Compound, Symmetry, Method, Remark, Alloy formation enthalpy from the P-4m2 parent compounds SnSi3 and CSi3 [meV atom⁻¹]
SnC3Si12, "I-4m2, No. 119", DFT (PBE), doubtful: it includes the strain energy of another functional's geometry, 134.9